Q: What does DFT-r2SCAN give for Ti₄RuHg intermetallic (P4/mmm)?
A: The E_form is -0.3 eV atom⁻¹.

Q: What does DFT-PBEsol give for Ta2Al4C5 (R-3m)?
A: The E_form is -0.3 eV atom⁻¹.

Q: What does r2SCAN+rVV10 give for hcp Hf (no spin)?
A: The E_form is 0.0 eV atom⁻¹.

Q: What does r2SCAN+rVV10 give for Y5W2O12 (C2/m)?
A: The E_form is -3.4 eV atom⁻¹.

Task: estimate the DFT-r2SCAN result for LuCoO₃ perovskite (Pnma).
Answer: E_form -2.6 eV atom⁻¹

Q: What does DFT-r2SCAN give for BaPdP₂O₇ (P1̄)?
A: The E_form is -2.3 eV atom⁻¹.

Task: estimate the DFT-r2SCAN result for Ag₂In₂Te₃S (C2).
Answer: E_form -0.4 eV atom⁻¹

Task: estimate the DFT-HSE06 result for the copper cadmium aluminum sulfide CuCd₂AlS₄ (I4̄).
Answer: E_form -0.9 eV atom⁻¹

Q: What does DFT-r2SCAN give for LiAl12 (I4/mmm)?
A: The E_form is 0.1 eV atom⁻¹.

Q: What does DFT-r2SCAN give for the zirconium tungsten nitride Zr₃WN₆ (Ia3̄)?
A: The E_form is -1.4 eV atom⁻¹.

Task: estimate the DFT-r2SCAN result for FeNiSb4 (P21/c).
Answer: E_form 0.0 eV atom⁻¹

Q: What does DFT-HSE06 give for wolframite-type InVO₄ (P2/c)?
A: The E_form is -2.0 eV atom⁻¹.

Q: What does DFT-r2SCAN give for Sc₃Sb₂Te (I4/mmm)?
A: The E_form is -1.2 eV atom⁻¹.

Q: What does DFT-r2SCAN give for LaGeSi (I4₁md)?
A: The E_form is -0.7 eV atom⁻¹.

Q: What does DFT-r2SCAN give for Pu₂Pt₃ intermetallic (Fdd2)?
A: The E_form is -1.0 eV atom⁻¹.

Task: estimate the DFT-r2SCAN result for the magnesium ruthenium germanide MgRuGe (P4/nmm).
Answer: E_form -0.4 eV atom⁻¹

Task: estimate the DFT-HSE06 result for La₁₁Ga₂₀SbO₄₈ (F222).
Answer: E_form -2.5 eV atom⁻¹

Task: estimate the DFT-r2SCAN result for CdTi2O5 (Cmcm).
Answer: E_form -2.8 eV atom⁻¹

Task: estimate the DFT-r2SCAN result for Sr₃LaAl₃TaO₁₂ (Amm2).
Answer: E_form -3.3 eV atom⁻¹

Q: What does DFT-r2SCAN give for SrZnAl intermetallic (Pnma)?
A: The E_form is -0.3 eV atom⁻¹.

Q: What does r2SCAN+D4 give for the titanium telluride TiTe₅ (Cmcm)?
A: The E_form is -0.4 eV atom⁻¹.

Q: What does DFT-r2SCAN give for the platinum indium selenide Pt₂InSe₃ (P3̄m1)?
A: The E_form is -0.5 eV atom⁻¹.

Task: estimate the DFT-r2SCAN result for YSc2Mg2 (I4/mmm).
Answer: E_form 0.0 eV atom⁻¹

Q: What does DFT-r2SCAN give for MnCo₂Ga₃ intermetallic (P3̄m1)?
A: The E_form is -0.1 eV atom⁻¹.

Q: What does DFT-r2SCAN give for the palladium boride Pd₄B (C2/c)?
A: The E_form is -0.2 eV atom⁻¹.

Q: What does r2SCAN+rVV10 give for the vanadium telluride VTe₄ (P4/mcc)?
A: The E_form is -0.2 eV atom⁻¹.

Q: What does DFT-r2SCAN give for α-Rh₂O₃ (no spin)?
A: The E_form is -0.9 eV atom⁻¹.
When Rh2O3 (phase not stated) is measured, the formation enthalpy is -91.5 kcal/mol (298 K).

Task: estimate the DFT-r2SCAN result for the silver tin arsenide Ag₃SnAs₇ (P2₁/m).
Answer: E_form 0.0 eV atom⁻¹

Q: What does DFT-r2SCAN give for HoCu₄Cd intermetallic (F4̄3m)?
A: The E_form is -0.3 eV atom⁻¹.

Q: What does r2SCAN+rVV10 give for SrMg₂Pt intermetallic (Cmcm)?
A: The E_form is -0.6 eV atom⁻¹.

Task: estimate the r2SCAN+rVV10 result for Cs3GeTe3 (C2/c).
Answer: E_form -1.0 eV atom⁻¹

Q: What does DFT-r2SCAN give for Ti₆Rh₇Ga₁₆ intermetallic (Fm3̄m)?
A: The E_form is -0.6 eV atom⁻¹.